Calculated properties

Zn substituting for In in InGa5S6 (P3m1) (1 in 4) was studied in DD-RSH-CAM (remark: doubtful), where its net μ_spin per cell equals 1 μ_B.
A Fe atom occupying a vanadium lattice site (Fe_{V}) in CaV₂O₅ (Pmmn, No. 59) (1 in every 8 substituted) was studied in r2SCAN+rVV10 (remark: not the ground state), where its net μ_spin per cell equals 11 μ_B and its largest single-site spin moment (m_max) equals 3.736 μ_B.
Within HSE06, a neutral vacant O site (Va_{O}) (next to 1 In and 1 Ti) in Ba₃Ti₂InO₉ (P3̄m1, No. 164) (30-atom supercell) is found to have a net μ_spin per cell of 0.000 μ_B and a largest single-site spin moment (m_max) of 0.000 μ_B.
A neutral Zn self-interstitial (Znᵢ) in ZnVF₅ (C2/c, No. 15) (28-atom supercell) was studied in vdW-DF2, where its net μ_spin per cell equals 10 μ_B and its largest single-site spin moment (m_max) equals 2.347 μ_B.
Within WC, a Ge atom occupying an O lattice site (Ge_{O}) (4-fold site) in BaZrO₃ (I4/mcm, No. 140) (1 in every 24 substituted) is found to have a net μ_spin per cell of 2 μ_B and a largest single-site spin moment (m_max) of 0.505 μ_B.
Re substituting for Sn in delta-AuSn (P63/mmc) (1 out of 16) was studied in LDA (remark: doubtful), where its net μ_spin per cell equals 1.869 μ_B.
Within r2SCAN+D3(BJ)-ATM, a neutral vacant F site (Va_{F}) (4-fold site) in CaF₂ (P6̄2m, No. 189) (54-atom supercell) is found to have a net μ_spin per cell of 1 μ_B and a largest single-site spin moment (m_max) of 0.057 μ_B.
Within HLE17, Ba substituting for Rb in Rb2LiCrBr6 (P-3m1) (1 in 6) is found to have a net μ_spin per cell of 10 μ_B and a largest single-site spin moment (m_max) of 3.577 μ_B.
Within r2SCAN, an Au atom occupying a Hf lattice site (Au_{Hf}) in tetragonal SrHfO₃ (I4/mcm, No. 140) (1 in every 8 substituted) is found to have a net μ_spin per cell of 1 μ_B and a largest single-site spin moment (m_max) of 0.420 μ_B.
Within r2SCAN, a Fe atom occupying a Mn lattice site (Fe_{Mn}) in BaMnF₄ (Cmc2₁, No. 36) (1 in every 4 substituted) (remark: not the ground state) is found to have a net μ_spin per cell of 19 μ_B and a largest single-site spin moment (m_max) of 4.375 μ_B.
A neutral vacant I site (Va_{I}) (site 2 of 5) in Cs₂Hg₃I₈ (Cm, No. 8) (26-atom supercell) was studied in TASK, where its net μ_spin per cell equals 1.002 μ_B and its largest single-site spin moment (m_max) equals 0.289 μ_B.
Within r2SCAN+rVV10, a vanadium atom occupying a Mo lattice site in MoOCl₄ (I4, No. 79) (1 in every 4 substituted) is found to have a net μ_spin per cell of 1 μ_B and a largest single-site spin moment (m_max) of 0.424 μ_B.
Within r2SCAN, a Hg atom occupying a Na lattice site (Hg_{Na}) (6-fold site) in Na₂ZnGe₂S₆ (Cc, No. 9) (1 in every 8 substituted) is found to have a net μ_spin per cell of 1 μ_B and a largest single-site spin moment (m_max) of 0.321 μ_B.
Within HSE06, a Fe atom occupying a Cu lattice site (Fe_{Cu}) in SrCuIn₃ (I4mm, No. 107) (1 in every 5 substituted) (remark: doubtful) is found to have a net μ_spin per cell of 3.267 μ_B.
Na substituting for Al in Sr2AlNbO6 (Fm-3m) (1 in 4) was studied in r2SCAN+rVV10, where its net μ_spin per cell equals 2 μ_B and its largest single-site spin moment (m_max) equals 0.436 μ_B.
A neutral vacant Mg site (Va_{Mg}) (site 2 of 2) in MgZnO₂ (P4̄2₁m, No. 113) (32-atom supercell) was studied in r2SCAN+D3(BJ), where its net μ_spin per cell equals 2 μ_B and its largest single-site spin moment (m_max) equals 0.440 μ_B.
Within PBEsol, a P atom occupying an O lattice site (P_{O}) in Ca₄IrO₆ (R3̄c, No. 167) (with 8.33% phosphorus) (remark: doubtful: the moment doesn't fit the electron count, so bands are partly filled on this k-mesh) is found to have a net μ_spin per cell of 0.595 μ_B and a largest single-site spin moment (m_max) of 0.118 μ_B.
Within r2SCAN, a F atom occupying an O lattice site (F_{O}) (5-fold site) in orthorhombic perovskite YbCrO₃ (1 in every 24 substituted) (remark: 4f levels left out; 4f moments left out) is found to have a net μ_spin per cell of 25 μ_B and a largest single-site spin moment (m_max) of 3.107 μ_B.
Fe substituting for Ru in BaRuO3 (P63mc) (25% Fe) was studied in HSE06, where its net μ_spin per cell equals 6 μ_B and its largest single-site spin moment (m_max) equals 1.781 μ_B.
Within PBEsol, a Ni atom occupying a Cu lattice site (Ni_{Cu}) in chalcopyrite CuInSe₂ (I4̄2d, No. 122) (1 in every 8 substituted) (remark: doubtful: the moment doesn't fit the electron count, so bands are partly filled on this k-mesh) is found to have a net μ_spin per cell of 0.866 μ_B and a largest single-site spin moment (m_max) of 0.554 μ_B.
Within SOGGA, a neutral vacant O site (Va_{O}) (site 2 of 3) in Rb₄K₂Fe₂O₅ (Cm, No. 8) (26-atom supercell) is found to have a net μ_spin per cell of 1.999 μ_B and a largest single-site spin moment (m_max) of 3.244 μ_B.
Within TASK, an Au atom occupying a Mn lattice site (Au_{Mn}) (site 2 of 3) in Mn₃WO₆ (R3, No. 146) (1 in every 12 substituted) is found to have a net μ_spin per cell of 16 μ_B and a largest single-site spin moment (m_max) of 4.577 μ_B.
A N atom occupying an O lattice site (N_{O}) (site 1 of 3) in InWO₄F (C2/m, No. 12) (1 in every 16 substituted) was studied in PBEsol, where its net μ_spin per cell equals 1 μ_B and its largest single-site spin moment (m_max) equals 0.564 μ_B.
Within LDA, a neutral vacant Ga site (Va_{Ga}) (site 3 of 8) in Ga₈TeSe₅S₂ (P1, No. 1) (32-atom supercell) (remark: doubtful: the moment doesn't fit the electron count, so bands are partly filled on this k-mesh) is found to have a net μ_spin per cell of 0.507 μ_B and a largest single-site spin moment (m_max) of 0.079 μ_B.
Within optPBE-vdW, a Pb atom occupying a Na lattice site (Pb_{Na}) in double perovskite NaMgLaWO₆ (C2/m, No. 12) (1 in every 4 substituted) (remark: doubtful: the moment doesn't fit the electron count, so bands are partly filled on this k-mesh) is found to have a net μ_spin per cell of 0.782 μ_B and a largest single-site spin moment (m_max) of 0.210 μ_B.
A neutral vacant Se site (Va_{Se}) in Cr₂S₃Se (P3m1, No. 156) (24-atom supercell) was studied in rVV10 (remark: doubtful), where its net μ_spin per cell equals 3.996 μ_B and its largest single-site spin moment (m_max) equals 1.511 μ_B.
Within r2SCAN+D4, Bi substituting for S (site 1 of 3) in Li2B2S5 (Cmcm) (1 in 30) is found to have a net μ_spin per cell of 1 μ_B and a largest single-site spin moment (m_max) of 0.172 μ_B.
Within r2SCAN, a Ru atom occupying a Fe lattice site (Ru_{Fe}) in Ba₃MgFe₂O₉ (P3̄m1, No. 164) (1 in every 6 substituted) is found to have a net μ_spin per cell of 0.000 μ_B and a largest single-site spin moment (m_max) of 2.388 μ_B.
Within r2SCAN+rVV10, a Ti atom occupying a vanadium lattice site (Ti_{V}) in K₃VO₈ (I4̄2m, No. 121) (1 in every 4 substituted) is found to have a net μ_spin per cell of 1 μ_B and a largest single-site spin moment (m_max) of 0.117 μ_B.
Within r2SCAN, a Cr atom occupying a Fe lattice site (Cr_{Fe}) (site 1 of 4) in Fe₄Co₄PtNi (P4mm, No. 99) (1 in every 16 substituted) (remark: doubtful) is found to have a net μ_spin per cell of 80.15 μ_B.
A neutral W self-interstitial (Wᵢ) in Ba₂La₂ZnW₂O₁₂ (R3̄, No. 148) (38-atom supercell) was studied in AM05 (remark: doubtful: the moment doesn't fit the electron count, so bands are partly filled on this k-mesh), where its net μ_spin per cell equals 1.838 μ_B and its largest single-site spin moment (m_max) equals 1.333 μ_B.
Within optB88-vdW, a neutral vacant Al site (Va_{Al}) in Al₂Se₅ (C2/m, No. 12) (42-atom supercell) (remark: doubtful: the moment doesn't fit the electron count, so bands are partly filled on this k-mesh) is found to have a net μ_spin per cell of 0.751 μ_B and a largest single-site spin moment (m_max) of 0.074 μ_B.